According to BLYP, Ru2SnPb3 (Fmm2) has a cell volume per atom of 24 Å3/atom.
At the DFT (PBEsol) level, a film, in (10-10) orientation, of Ti₂Ge (ca. 12 Å thick, outermost titanium exchanged for nickel) shows an E_vac − E_F of 5.1 eV.